Computed values

Calculations on cubic perovskite barium nickel trioxide (at the lattice parameters of SrNiO3) with HSE12s yield an average DOS within approximately ±0.2 eV of the Fermi level of 0.227 states/eV per atom and a largest local spin magnetic moment μ_spin of 1.308 μ_B.
With HSEsol, we obtain for an ultrathin sheet of Sn4Se3Te a conduction band minimum below the vacuum level of 3.36 eV.
Calculations on Y2ZnIn (space group P4/mmm) with r2SCAN yield a V/N of 24.5 Å^3/atom.
Calculations on krypton (Kr) (space group P6_3/mmc, No. 194) (+2% [1-100] uniaxial strain) with HSE06+D3 yield a V/N of 56.3 Å^3/atom.
With r2SCAN, we obtain for Ag2KAsCl6 (space group R-3, No. 148) a formation energy from the elements of -0.99 eV atom⁻¹.
Calculations on Nb3S4Se2 (space group P3m1, No. 156) (at the lattice parameters of Re3S4Se2) with HSE06+D3(BJ) yield a theoretical band-gap energy of 0.00 eV.
With r2SCAN, we obtain for Mo3MnV4 (space group P4/mmm, No. 123) (P4/mmm ordering, 33% unlike pairs) a V/N of 13.7 Å^3/atom.
With r2SCAN, we obtain for MnZr5Sb3 (space group P6_3/mcm, No. 193) (ferromagnetic) a net magnetization of 0.32 μ_B/atom.
Calculations on U2NBiSe2 (space group P-4m2, No. 115) with r2SCAN yield a V/N of 22.8 Å^3/atom.
Calculations on Zn3Se2Te (space group P3m1, No. 156) with OFR2 yield a theoretical minimum direct energy gap of 0.804 eV.
Calculations on SnAl4Sb2Se (space group I-42m, No. 121) with r2SCAN yield a hole effective mass (harmonic mean over directions) of 0.286 m₀, a shear modulus (VRH average) of 30.59 GPa, an aggregate Young's modulus Y (VRH) of 77.14 GPa, an elastic modulus C11 of 81.50 GPa and an elastic modulus C12 of 41.19 GPa.
With MACE-MPA-0 (machine-learned potential), we obtain for YAlTa2O8 (space group I-4) (remark: without LO-TO splitting) a maximum zone-center phonon frequency (no LO-TO splitting) of 802 cm⁻¹.
Calculations on Pt2Au (space group Fd-3m) with SCAN+rVV10 yield a V/N of 16.4 Å^3/atom.
Calculations on Co2NiIr2Al5 (space group P1) (Cm order) with PBEsol+DMFT yield a largest paramagnetic-state d-shell local moment at long times of 0.353 μ_B, a largest instantaneous d-electron local moment of 1.364 μ_B and a quasiparticle mass renormalisation of 1.437.
In the lab, SiC (phase not stated) shows a bulk modulus of 224 GPa. Calculations on 2H-carborundum (space group P6_3mc, No. 186) with MACE-MPA-0 (machine-learned potential) yield a bulk modulus B_0 of 218 GPa.
Calculations on InCuSr2O3S (space group P4/nmm, No. 129) with SG4 yield an electron effective mass of 0.22 m₀.